Simulation summary

Within a mean-field microkinetic model on rev-vdW-DF2 (worse than guessing on published processes), thermal atomic layer deposition of Rh on Rh(211) using [RhCl(CO)2]2 and H2 (doses: 10 Pa for 2 s then 100 Pa for 10 s, with 5 s purges) (remark: this model missed its lab check; every site acts as a step edge in the model; the model has no sink for the precursor's carbon, so any that stays limits growth; unlimited, CVD-like growth from an endless supply of gas) is found to have a net Rh growth per cycle (300 °C) of 110 atoms/nm² and a net Rh growth per cycle (400 °C) of 3200 atoms/nm².